Calculated properties

Within r2SCAN on r2SCAN+rVV10 geometries, a surface In atom (bonded to 3 P, and to O of the adsorbate; 0.5 Å below the adsorbate-free surface's top heavy atom) beside intact adsorbed iPrOH on bare InP(110) surface (adsorbed at a surface density of 0.68 × 10¹⁴ per cm²) is found to have a ground-state q_Bader(In) of 1.02 e and a final-state Bader charge of In, including the core-hole charge of 1.20 e.